Calculated properties

Compound  Symmetry  System  Method  Remark  Result
alpha-quartz silicon(IV) oxide  P3221  complex of carbon replacing silicon and an oxygen vacancy (C(Si)–V(O)), μ_tot(q = +2) = 0 μB, μ_tot(q = +1) = 1 μB, q = +2 in a metastable atomic configuration  HISS  one charge is never the lowest (negative U); this method missed its lab check  (+1/+2) double donor level above the valence band 3.80 eV; (+1/+2) double donor level below the conduction band 5.17 eV
beta-Ga2O3  C2/m  C on O's site next to Fe on Ga's site, charge +1, spin 2, on the Ga site with 6 O at a mean 2.00 Å and the O site with 3 Ga at a mean 1.87 Å, about Cs symmetry, nucleus: Ga with 3 O at 1.83 to 1.90 Å and 1 C at 1.99 Å, 3.32 Å from the atom with the most spin, mean of 2 alike  HSE06  may be spin-contaminated; the isotropic part lacks core polarization  isotropic hyperfine parameter a(⁶⁹Ga) 11.6 MHz; dipolar hyperfine coupling T(⁶⁹Ga) (A∥ = A_iso + 2T) -1.82 MHz